Computed values

compound  symmetry  system  theory  result
marcasite-type NiSe2  -  (100) surface plane, d_slab = 7.3 Å  r2SCAN  nearest-neighbor distance averaged over all atoms 2.323 Å; film thickness measured between the outermost atomic centers 6.747 Å; shortest interatomic contact 2.264 Å
Ca3MgSO3  Amm2  -  Hartree-Fock  theoretical bandgap energy 11.21 eV